[PET-OMat-S (machine-learned potential)] IrCoGe2 [P4/mmm, tetragonal], (110)-oriented surface, 8.2 Å thin film: surface formation energy = 0.72 J/m^2
[PET-OMat-S (machine-learned potential)] CoPt2Cu [P4/mmm, tetragonal], (110)-oriented surface, 5.7 Å thin film: surface formation energy = 2.01 J/m^2
[optB88-vdW] Ba5Sb4 [P21/c], K substituting for Ba (site 1 of 3), 1 in 20 (remark: doubtful: it includes the strain energy of another functional's geometry): substitutional energy = 1.08 eV
[r2SCAN meta-GGA] Cd3Zn2S3Te2 [Cm, monoclinic]: effective mass of electrons = 0.13 m_0
[HSE06 hybrid DFT] Rb2NaRhCl6 [P-3m1, trigonal], (10-10)-oriented surface, 12.0 Å thin film: theoretical band gap Eg = 3.66 eV
[r2SCAN+rVV10] NaLaC2O6 [Pmc2_1, orthorhombic], barium substitutional on lanthanum (Ba_La), 1 in every 4 substituted: total spin moment ms of the cell = 1 μB, largest local magnetic moment (spin contribution) = 0.110 μB
[r2SCAN meta-GGA] CrWCN [P3m1, trigonal], (11-20)-oriented surface, 5.6 Å thin film: work function φ = 4.69 eV
[r2SCAN meta-GGA] In2AlGa5B2P10 [Cm] (remark: doubtful: it includes the strain energy of another functional's geometry): formation enthalpy = -0.29 eV/atom
[DFT (PBEsol)] ordered Ta0.5Nb1.5C [Pmn2_1, orthorhombic]: mean atomic volume = 13.7 Å^3/atom
[SevenNet-0 (machine-learned potential)] Hg2NbF6 [P-31m, trigonal], (10-10)-oriented surface, 8.7 Å thin film: surface formation energy = 0.11 J/m^2
[r2SCAN+D3(BJ)] Y2ScGaN4 [C2/m, monoclinic], (010)-oriented surface, 8.1 Å thin film: electron affinity χ = 2.38 eV
[HSE06 hybrid DFT] BiGaSe3 [P2_1/m, monoclinic], (010)-oriented surface, 11.7 Å thin film: average nearest-neighbour interatomic distance = 2.515 angstrom, z_max − z_min of the slab's atomic positions = 11.11 angstrom, shortest interatomic contact = 2.366 angstrom